Calculated properties

| crystal | space group | system | theory | calculated band-gap energy [eV] |
|---|---|---|---|---|
| calcium lead telluride Ca4PbTe5 | I4/mmm, no. 139 | (1 1 0) surface plane, 9.5 Å film | HISS | 1.83 |